Formula, System, Theory, Remark, Result
free pair of neutral sulfur and yttrium atoms, "lowest electronic state found, head-on collision, by centre-of-mass energy", scalar-relativistic PBE0, not checked against measurements, minimum interatomic separation R_min in a collision at 1 eV 1.718 Å; minimum interatomic separation R_min in a collision at 3 eV 1.665 Å; minimum interatomic separation R_min in a collision at 10 eV 1.532 Å; minimum interatomic separation R_min in a collision at 30 eV 1.321 Å; minimum interatomic separation R_min in a collision at 100 eV 1.041 Å; minimum interatomic separation R_min in a collision at 300 eV 0.782 Å
free pair of neutral helium and lithium atoms, "lowest electronic state found, head-on collision, by centre-of-mass energy", scalar-relativistic ωB97M-V, not checked against measurements, minimum interatomic separation R_min in a collision at 1000 eV 0.0641 Å
free pair of neutral nitrogen and tin atoms, "lowest electronic state found, head-on collision, by centre-of-mass energy", scalar-relativistic PBE0, not checked against measurements, minimum interatomic separation R_min in a collision at 1 eV 1.506 Å; minimum interatomic separation R_min in a collision at 3 eV 1.444 Å; minimum interatomic separation R_min in a collision at 10 eV 1.314 Å; minimum interatomic separation R_min in a collision at 30 eV 1.132 Å; minimum interatomic separation R_min in a collision at 100 eV 0.880 Å; minimum interatomic separation R_min in a collision at 300 eV 0.657 Å
free pair of neutral argon and tellurium atoms, "lowest electronic state found, head-on collision, by centre-of-mass energy", scalar-relativistic PBE0, not checked against measurements, minimum interatomic separation R_min in a collision at 1000 eV 0.598 Å; minimum interatomic separation R_min in a collision at 3000 eV 0.4029 Å
an isolated pair of neutral F and Sr atoms, "lowest electronic state found, head-on collision, by centre-of-mass energy", scalar-relativistic CCSD(T), not checked against measurements, minimum interatomic separation R_min in a collision at 1000 eV 0.4438 Å; minimum interatomic separation R_min in a collision at 3000 eV 0.2896 Å
free pair of neutral bromine and tungsten atoms, "lowest electronic state found, head-on collision, by centre-of-mass energy", scalar-relativistic CCSD(T), not checked against measurements, minimum interatomic separation R_min in a collision at 300 eV 0.920 Å; minimum interatomic separation R_min in a collision at 1000 eV 0.679 Å
free pair of neutral helium and tellurium atoms, "lowest electronic state found, head-on collision, by centre-of-mass energy", scalar-relativistic CCSD(T), not checked against measurements, minimum interatomic separation R_min in a collision at 1000 eV 0.2873 Å; minimum interatomic separation R_min in a collision at 3000 eV 0.1642 Å
free pair of neutral vanadium and bismuth atoms, "lowest electronic state found, head-on collision, by centre-of-mass energy", scalar-relativistic LDA, "not checked against measurements; lacks spin-orbit coupling, which matters here", minimum interatomic separation R_min in a collision at 1 eV 1.922 Å; minimum interatomic separation R_min in a collision at 3 eV 1.845 Å; minimum interatomic separation R_min in a collision at 10 eV 1.671 Å; minimum interatomic separation R_min in a collision at 30 eV 1.445 Å; minimum interatomic separation R_min in a collision at 100 eV 1.163 Å
free pair of neutral sulfur and calcium atoms, "lowest electronic state found, head-on collision, by centre-of-mass energy", scalar-relativistic ωB97M-V, not checked against measurements, minimum interatomic separation R_min in a collision at 1 eV 1.758 Å; minimum interatomic separation R_min in a collision at 3 eV 1.680 Å; minimum interatomic separation R_min in a collision at 10 eV 1.504 Å; minimum interatomic separation R_min in a collision at 30 eV 1.232 Å; minimum interatomic separation R_min in a collision at 100 eV 0.955 Å; minimum interatomic separation R_min in a collision at 300 eV 0.701 Å
free pair of neutral fluorine and ruthenium atoms, "lowest electronic state found, head-on collision, by centre-of-mass energy", scalar-relativistic CCSD(T), not checked against measurements, minimum interatomic separation R_min in a collision at 1000 eV 0.4613 Å; minimum interatomic separation R_min in a collision at 3000 eV 0.3015 Å
free pair of neutral beryllium and chlorine atoms, "lowest electronic state found, head-on collision, by centre-of-mass energy", scalar-relativistic MP2, not checked against measurements, minimum interatomic separation R_min in a collision at 1 eV 1.306 Å; minimum interatomic separation R_min in a collision at 3 eV 1.251 Å; minimum interatomic separation R_min in a collision at 10 eV 1.126 Å; minimum interatomic separation R_min in a collision at 30 eV 0.940 Å; minimum interatomic separation R_min in a collision at 100 eV 0.658 Å; minimum interatomic separation R_min in a collision at 300 eV 0.4412 Å
free pair of neutral fluorine and germanium atoms, "lowest electronic state found, head-on collision, by centre-of-mass energy", scalar-relativistic MP2, not checked against measurements, minimum interatomic separation R_min in a collision at 1000 eV 0.4136 Å; minimum interatomic separation R_min in a collision at 3000 eV 0.2695 Å
free pair of neutral copper and arsenic atoms, "lowest electronic state found, head-on collision, by centre-of-mass energy", scalar-relativistic ωB97M-V, not checked against measurements, minimum interatomic separation R_min in a collision at 1000 eV 0.568 Å; minimum interatomic separation R_min in a collision at 3000 eV 0.3961 Å
free pair of neutral rubidium and lead atoms, "lowest electronic state found, head-on collision, by centre-of-mass energy", scalar-relativistic Hartree-Fock, "not checked against measurements; lacks spin-orbit coupling, which matters here", minimum interatomic separation R_min in a collision at 1 eV 2.596 Å; minimum interatomic separation R_min in a collision at 3 eV 2.362 Å; minimum interatomic separation R_min in a collision at 10 eV 1.974 Å; minimum interatomic separation R_min in a collision at 30 eV 1.619 Å; minimum interatomic separation R_min in a collision at 100 eV 1.266 Å
free pair of neutral bromine and indium atoms, "lowest electronic state found, head-on collision, by centre-of-mass energy", scalar-relativistic ωB97M-V, not checked against measurements, minimum interatomic separation R_min in a collision at 1 eV 1.885 Å; minimum interatomic separation R_min in a collision at 3 eV 1.814 Å; minimum interatomic separation R_min in a collision at 10 eV 1.654 Å; minimum interatomic separation R_min in a collision at 30 eV 1.433 Å; minimum interatomic separation R_min in a collision at 100 eV 1.152 Å; minimum interatomic separation R_min in a collision at 300 eV 0.912 Å
free pair of neutral hydrogen and silicon atoms, "lowest electronic state found, head-on collision, by centre-of-mass energy", scalar-relativistic r2SCAN, not checked against measurements, minimum interatomic separation R_min in a collision at 1 eV 1.034 Å; minimum interatomic separation R_min in a collision at 3 eV 0.966 Å; minimum interatomic separation R_min in a collision at 10 eV 0.822 Å; minimum interatomic separation R_min in a collision at 30 eV 0.630 Å; minimum interatomic separation R_min in a collision at 100 eV 0.3838 Å; minimum interatomic separation R_min in a collision at 300 eV 0.2196 Å